Computed values

formula  symmetry  system  method  density of states within about 0.4 eV of the Fermi level [states/eV per atom]
Zr-Pd-Zn compound Zr3Pd2Zn  #99  gold dopant on a palladium site (Au_Pd) (13-fold site), 1 in every 8 substituted  r²SCAN+SOC  0.724
Ti-Nb-Ru-Al compound TiNbRuAl5  #123  -  HSE06 hybrid DFT  0.495
ZrTiSe4  P2/m  Bi substituting for Se (next to 2 Ti and 1 Zr), 12.5% Bi  rVV10  0.475
Mg3ZnIn  C2/m  neutral Mg vacancy (next to 3 In, 7 Mg and 3 Zn), 30-atom cell  r²SCAN+SOC  0.356